Computed values

Compound  Space group  System  Functional  Remark  Result
Na2Pb2MgO6  No. 12  -  DFT (r2SCAN)  -  main component V_zz of the EFG tensor at Na -0.63 ×10²¹ V/m²; (V_xx − V_yy)/V_zz at the Na site 0.45; absolute value of the nuclear quadrupole coupling constant of sodium 1.58 MHz; highest-frequency Na NQR line 0.815 MHz; main component V_zz of the EFG tensor at Pb 15.6 ×10²¹ V/m²; (V_xx − V_yy)/V_zz at the Pb site 0.13
Ca3Ce2TiP6  No. 12  -  DFT (r2SCAN)  -  cell volume per atom 23 Å³/atom
Ra2ScTaO6  No. 225  -  DFT (r2SCAN)  -  energy above the convex hull 0.0 meV/atom; atomization energy per atom 6.60 eV atom⁻¹; mass density 8.88 g/cm3; SOC-corrected formation energy -3.401 eV atom⁻¹
CsAg2I3  No. 62  -  r2SCAN+rVV10  -  11 component of the elastic stiffness tensor in Voigt notation 15.3 GPa; 12 component of the elastic stiffness tensor in Voigt notation 11.5 GPa; 13 component of the elastic stiffness tensor in Voigt notation 10.2 GPa; 22 component of the elastic stiffness tensor in Voigt notation 27.0 GPa; 23 component of the elastic stiffness tensor in Voigt notation 15.4 GPa; 33 component of the elastic stiffness tensor in Voigt notation 19.6 GPa
Nb5Rh6Sn  No. 65  -  DFT (r2SCAN)  -  E_f -0.4 eV atom⁻¹
β-dirubidium carbonate  -  -  r2SCAN shifted to the HSE06 gap  -  direct-transition absorption onset at α = 1 × 10⁴ cm⁻¹ 6.59 eV; computed absorption onset relative to the band gap 1.56 eV; direct-transition absorption onset at α = 10 × 10⁴ cm⁻¹ 7.80 eV; α_dir(589 nm) 0.00 per μm; maximum theoretical PV efficiency for a 0.5-micrometer-thick absorber (direct absorption only) 0.0 %
Ti2N2S  P-3m1  -  DFT (r2SCAN)  -  shortest Ti–N bond length 1.99 Å; shortest Ti–S bond length 2.69 Å
NaAg2(HF2)F2  No. 42  -  DFT (r2SCAN)  -  energy above the convex hull 70 meV/atom; atomization energy per atom 3.29 eV atom⁻¹; mass density 4.60 g/cm3
Mg2GaO2(BO3)  Pbam  -  DFT (r2SCAN)  -  11 component of the elastic stiffness tensor in Voigt notation 359 GPa; 12 component of the elastic stiffness tensor in Voigt notation 113 GPa; 13 component of the elastic stiffness tensor in Voigt notation 76.0 GPa; 22 component of the elastic stiffness tensor in Voigt notation 347 GPa; 23 component of the elastic stiffness tensor in Voigt notation 82.5 GPa; 33 component of the elastic stiffness tensor in Voigt notation 319 GPa
PSeS3  No. 14  -  r2SCAN+rVV10  -  computed direct band gap 1.93 eV
C20H24N2O10  No. 2  -  r2SCAN+rVV10  -  effective mass of holes in the a direction 0.83 m0; hole effective mass along the b axis 12 m0
Y2Zn  No. 139  -  DFT (r2SCAN)  -  Drude plasma energy ħΩ_p 2.56 eV; rms band velocity at the Fermi level 2.85 ×10⁵ m/s; figure of merit ρ_0λ 22.7 ×10⁻¹⁶ Ω m²; min. plasma freq. 2.09 eV; largest intraband plasma frequency 2.76 eV; figure of merit ρλ along the optimal transport axis 19.9 ×10⁻¹⁶ Ω m²
SrHfVO5  No. 15  -  r2SCAN+U shifted to the HSE06 gap  -  real part of the refractive index at 589 nm with the electric field 7° off the a axis 1.95; refractive index at 589 nm approximately along c* 1.99; real part of the refractive index for E ∥ b at 589 nm 2.03
In2GaBi  P21/m  -  r2SCAN+rVV10  -  main component V_zz of the EFG tensor at In -4.49 ×10²¹ V/m²; (V_xx − V_yy)/V_zz at the In site 0.27; absolute value of the nuclear quadrupole coupling constant of indium 83.8 MHz; highest-frequency In NQR line 13.9 MHz; main component V_zz of the EFG tensor at Ga -1.33 ×10²¹ V/m²; (V_xx − V_yy)/V_zz at the Ga site 0.12
C12H8ClFN4O7  No. 2  -  r2SCAN+rVV10  -  main component V_zz of the EFG tensor at Cl 36.8 ×10²¹ V/m²; (V_xx − V_yy)/V_zz at the Cl site 0.15; absolute value of the nuclear quadrupole coupling constant of chlorine 72.6 MHz; highest-frequency Cl NQR line 36.5 MHz; main component V_zz of the EFG tensor at F 28.0 ×10²¹ V/m²; (V_xx − V_yy)/V_zz at the F site 0.21
Cu5Ge  No. 155  -  DFT (r2SCAN)  metallic, and in good metals electrons carry most of the heat  electronic thermal conductivity from the Wiedemann–Franz law at room temperature 80 W m-1 K-1; B/G 3.40; v_l 4.84 km/s; sound velocity v_T (shear mode) 2.22 km/s; v_m 2.50 km/s; Debye temperature θ_D 326 K; κ_L,min 0.98 W m-1 K-1
HoPdGa  Pnma  -  DFT (r2SCAN)  -  shear modulus G 27.3 GPa; modulus of elasticity 75.4 GPa; negative ratio of transverse to axial strain 0.38; mass density 9.84 g/cm3; B 106 GPa; A^U 1.4
NpO2I  No. 11  -  r2SCAN+rVV10  -  magnetization M 0.0 μB per atom
As8Se9  No. 166  -  r2SCAN+rVV10  -  Fermi-level DOS projected onto As 4s orbitals (per eV per As atom) 0.001; Fermi-level DOS projected onto As 4p orbitals (per eV per As atom) 0.012; Fermi-level DOS projected onto Se 4p orbitals (per eV per Se atom) 0.003
NaCl5  No. 8  -  r2SCAN+rVV10  -  energy above the convex hull 76 meV/atom; atomization energy per atom 2.06 eV atom⁻¹; mass density 2.09 g/cm3
SrRh3Ge2  No. 191  -  DFT (r2SCAN)  -  imaginary part of the interband dielectric function at 0.5 eV 36; imaginary part of the interband dielectric function at 0.75 eV 15; imaginary part of the interband dielectric function at 1 eV 12; imaginary part of the interband dielectric function at 1.25 eV 15; imaginary part of the interband dielectric function at 1.5 eV 26; imaginary part of the interband dielectric function at 2 eV 19
Sc3Pd4Sn  P4/mmm  -  DFT (r2SCAN)  -  D(E_F) with spin-orbit interaction 0.56 per eV per atom
YNi5Sn2  No. 71  -  DFT (r2SCAN)  -  bandwidth of hyperbolic dispersion 0.00 eV; absorptive part ε_2 of the interband dielectric function averaged from 800 to 2500 nm 46
NbNi2TeSe2  No. 11  -  hybrid DFT (HSE06)  -  computed E_g (with SOC) 0.00 eV
TlHBr2  No. 140  -  hybrid DFT (HSE06)  -  computed direct band gap 2.76 eV; computed E_g (with SOC) 2.51 eV; computed SOC-corrected minimum direct gap 2.51 eV
Ac2BiHO  I-4m2  -  DFT (r2SCAN)  -  spectral reflectance R(λ) at 450 nm 36 %; spectral reflectance R(λ) at 550 nm 40 %; spectral reflectance R(λ) at 633 nm 36 %; spectral reflectance R(λ) at 650 nm 36 %
TiPtAuZn  F-43m  -  DFT (r2SCAN)  -  unscreened intraband plasma energy 5.02 eV; lowest volume plasmon energy E_p 12.37 eV; solar absorptance at zero transmittance 42 %; luminous transmittance T_lum for a 10 nm thin film 30 %; absorptive part ε_2 of the interband dielectric function averaged from 800 to 2500 nm 36
WFe2Pt3  No. 123  -  DFT (r2SCAN)  -  computed E_g (with SOC) 0.00 eV
Sr5Ga6  No. 65  -  DFT (r2SCAN)  -  minimum Ga–Ga interatomic distance 2.50 Å; shortest Sr–Ga bond length 3.31 Å
Ca2Au9Bi  No. 166  -  DFT (r2SCAN)  -  unscreened intraband plasma energy 3.85 eV; lowest bare plasma energy over all polarisations 3.43 eV; −ε_1/ε_2 at 633 nm 0.40; solar absorptance at zero transmittance 37 %; luminous transmittance T_lum for a 10 nm thin film 26 %; bandwidth of hyperbolic dispersion 0.00 eV
La4Ti3O12  No. 2  -  DFT (r2SCAN)  -  b-axis electron effective mass 0.60 m0; electron effective mass along a 0.85 m0
Ba3YbRuIrO9  No. 186  Mössbauer signal from 193Ir nuclei  DFT (r2SCAN)  -  isomeric shift of iridium referred to Ir metal -0.57 mm/s